Calculated properties

Ca3Pt7Cu2 (R-3m)
functional: DFT (r2SCAN)
average volume per atom: 17.8 A^3/atom

LaAl3 (Cmcm)
functional: DFT (r2SCAN)
bulk resistivity times mean free path along the axis where the product is largest: 59.6 ×10⁻¹⁶ Ω m²

Sc3ZrAl8 (P3m1, #156)
functional: DFT (r2SCAN)
average volume per atom: 17.9 A^3/atom

Na2InPuBr6 (R3, #146)
functional: r2SCAN+U
ΔEf: -1.65 eV/atom

V6GaAl (Amm2, #38)
functional: DFT (r2SCAN)
free-carrier plasma frequency: 1.94 eV
vF,rms: 2.09 ×10⁵ m/s
electrical resistivity times electron MFP: 28.7 ×10⁻¹⁶ Ω m²
minimum plasma energy ħω_p: 1.84 eV
largest principal value of ωp: 2.08 eV
resistivity–mean free path product along the best axis: 24.8 ×10⁻¹⁶ Ω m²

Mn2Pd3O8 (C2/m, #12)
functional: hybrid DFT (HSE06)
theoretical E_gap: 2.02 eV

TiFePt2 (I4/mmm, #139)
functional: DFT (r2SCAN)
remark: metallic, and in good metals electrons carry most of the heat
electronic thermal conductivity at 300 K from the Wiedemann–Franz law (PBEsol): 56 W/m-K
K/μ: 2.04
longitudinal speed of sound: 5.05 km/s
transverse wave speed cT: 2.75 km/s
vm: 3.07 km/s
Debye temperature θD: 375 K
amorphous limit of the lattice thermal conductivity: 0.99 W/m-K

LuOs2Al10 (Cmcm)
functional: DFT (r2SCAN)
average Bader volume of Lu: 15.4 Å3
average Bader volume of Os: 42.8 Å3
average Bader volume of Al: 10.7 Å3